1. N$_{3}$Ta$_{2}$W (space group P$\bar{6}$m2), (11$\bar{2}$0) facet, 5.8 Å thin film: r²SCAN E$_{vac}$ − E$_{F}$ 4.62 eV
2. Cr3Si-type PtTi$_{3}$, Ge on the Ti site ($\mathrm{Ge_{Ti}}$), substituted fraction x = 1/24: MACE-MPA-0 (machine-learned potential) substitutional energy -0.12 eV
3. Pd$_{8}$Ti$_{2}$V (space group C2/m), (100) facet, 13.1 Å thin film: r²SCAN E$_{vac}$ − E$_{F}$ 3.63 eV
4. Rh$_{2}$Si (space group Pnma), (010) facet, 7.8 Å thin film: r²SCAN E$_{vac}$ − E$_{F}$ 4.82 eV
5. IrO$_{4}$Rb$_{4}$ (space group I4/m), (100) facet, 8.2 Å thin film: HISS (remark: not the ground state) maximum spin magnetic moment on a single atom 1.504 μ_B
6. Br$_{5}$Cs$_{2}$Ir (space group P4/mmm): BEEF-vdW magnetic moment 0.07 μB/atom
7. Cu$_{7}$Pd$_{2}$Sn$_{3}$ (space group Imm2): PBEsol electronic density of states near the Fermi level (within about 0.4 eV) 0.317 states/eV per atom
8. Ti4O5 (space group I4/m): PBEsol theoretical band-gap energy 0.00 eV
9. Au$_{4}$BiInSb$_{2}$ (space group I4/mmm), neutral Sb vacancy defect ($\mathrm{Vac_{Sb}}$), 32-atom supercell: r²SCAN average outward relaxation of the first-neighbor shell around the defect -0.551 angstrom, max. displacement of host atoms 1.427 angstrom
10. ordered In$_{0.25}$Al$_{0.75}$P$_{0.5}$Sb$_{0.5}$ (space group R3m), (11$\bar{2}$0) facet, 6.3 Å thin film: HSE06 ionization potential (IP) 5.50 eV
11. Zr3AuC (space group Cmcm), neutral Au-on-Zr antisite (14-fold site), 30-atom cell, from the pure elements: r²SCAN E$_{f}$ 2.33 eV
12. Li$_{2}$O$_{4}$RhSc (space group P2/m), Co on the Li site ($\mathrm{Co_{Li}}$) (site 2 of 2), substituted fraction x = 1/8: HSE06 theoretical widest DOS gap near the Fermi level E$_{F}$ 0.669 eV, theoretical energy of the lowest unoccupied state relative to the highest occupied state 0.669 eV, M$_{tot}$ per cell 2 μ_B, maximum spin magnetic moment on a single atom 1.960 μ_B
13. Al$_{5}$GaSb$_{6}$ (space group Pmm2), neutral Ga antisite on the Sb site ($\mathrm{Ga_{Sb}}$) (site 1 of 4), 48-atom supercell, elemental reference states: HSE06 (remark: doubtful: it includes the strain energy of another functional's geometry) E$_{f}$ 2.68 eV
14. ordered Mg$_{0.75}$Hg$_{0.25}$S (space group Pmn2$_{1}$), Bi on the Mg site ($\mathrm{Bi_{Mg}}$) (site 2 of 2), substituted fraction x = 1/12: HSE06 theoretical widest DOS gap near the Fermi level E$_{F}$ 1.327 eV, theoretical energy of the lowest unoccupied state relative to the highest occupied state 1.036 eV, M$_{tot}$ per cell 1 μ_B, maximum spin magnetic moment on a single atom 0.380 μ_B
15. Cs$_{2}$F$_{6}$Tc (space group P$\bar{3}$m1), (11$\bar{2}$0) facet, 9.3 Å thin film: PBEsol (remark: doubtful: the average over energy may be far from the value at the Fermi level itself, and can even change the other way) electronic density of states near the Fermi level (within about 0.2 eV) 1.833 states/eV per atom
16. Cd$_{2}$O$_{8}$SnZn$_{4}$ (space group I4/mmm): HSE06 formation energy per atom -1.29 eV/atom
17. GeRhRuTa (space group I$\bar{4}$m2), (100) facet, 8.0 Å thin film: BEEF-vdW (remark: doubtful: it includes the strain energy of another functional's geometry) surface formation energy 2.24 J/m²
18. NbRu$_{3}$ (space group I4/mmm), (100) facet, 7.7 Å thin film: LDA (remark: doubtful: it includes the strain energy of another functional's geometry) surface formation energy 3.15 J/m²
19. ordered In$_{0.5}$Ga$_{2.5}$NAs$_{2}$ (space group Pm), Se on the As site ($\mathrm{Se_{As}}$) (site 3 of 4), substituted fraction x = 1/8: HSE06 theoretical energy of the lowest unoccupied state relative to the highest occupied state 0.000 eV
20. AgHg2AlS4 (space group I-42m), (100) surface, 11.5 Å film: r²SCAN ionization potential (IP) 6.59 eV
21. IrYb, film, in (110) orientation,, approx. thickness 12 Å, Co instead of the outermost Ir: HSE12 (remark: doubtful) E$_{vac}$ − E$_{F}$ 2.34 eV
22. Co$_{7}$Ni (space group Fm$\bar{3}$m), Ir on the Co site ($\mathrm{Ir_{Co}}$) (next to 12 Co), Ir doping level: 14.3%: LDA electronic density of states near the Fermi level (within about 0.4 eV) 1.529 states/eV per atom, DOS spin polarization near E$_{F}$ -12.94 %, M$_{tot}$ per cell 8.051 μ_B, maximum spin magnetic moment on a single atom 1.189 μ_B
23. Mg$_{2}$ScZn (space group I4/mmm), La on the Sc site ($\mathrm{La_{Sc}}$), substituted fraction x = 1/10: PBEsol electronic density of states near the Fermi level (within about 0.4 eV) 0.532 states/eV per atom
24. Pt$_{2}$RhTa$_{3}$ (space group P4/mmm): HSE06 theoretical band-gap energy 0.00 eV